Calculated properties

crystal & space group & system & method & remark & result \\
\hline
OH-terminated amorphous SiO$_2$ (4.1 OH nm⁻²) & - & band of the O-H stretch of hydrogen-bonded OH bonded to Si (one mode per cell) at the reacting site after the step O-H* + HfCl4 → O-HfCl3* + HCl, 1.5 nm² cell & r2SCAN+rVV10 & such values missed their lab check in r2SCAN+rVV10; one small patch, and a learned potential made the glass; the product may have lower forms & harmonic wavenumber 3530 cm^-1; harmonic frequency with H replaced by D 2576 cm^-1 \\
LiBi & P4/mmm & - & r2SCAN + spin-orbit coupling & not checked against measurements & spin-summed Fermi surface area 24.1 Å⁻²; average carrier speed at the Fermi level 12.5 ×10⁵ m/s; electronic density of states at the Fermi energy, N(E$_F$) 0.315 states/(eV atom) \\
the reaction Ru(cymene)(tmm)* → Ru(cyclo[C(CH(CH3)2)CHCHC(CH2)CHCH])(tmm)* + H* on Ru(0001) & - & cymene: p-cymene, tmm: trimethylenemethane & harmonic transition-state theory on r2SCAN+rVV10//rev-vdW-DF2 & the same calculation in rev-vdW-DF2 missed its lab check on barriers & log10(k$_f$/s⁻¹) at 200 °C 10.6; log10(k$_f$/s⁻¹) at 300 °C 11.0; log10(k$_f$/s⁻¹) at 400 °C 11.4; log10(k$_{rev}$/s⁻¹) at 300 °C, per site at unit coverages -22.0; log10 of the reactive sticking coefficient at 300 °C 0.0 \\
amorphous Ta2O5 & - & one H2O molecule, at one cell's lowest site, centred 2.3 Å from the nearest atom of the undisturbed glass, closest contact H to O 1.75 Å & r2SCAN+rVV10 & not checked against measurements; a learned potential made the glass; for the intact gas, which may also react with the glass & E(host + dissolved gas) − E(host) − E(free gas) -1.22 eV; vibrational zero-point contribution to the solution energy E$_{sol}$ 0.13 eV \\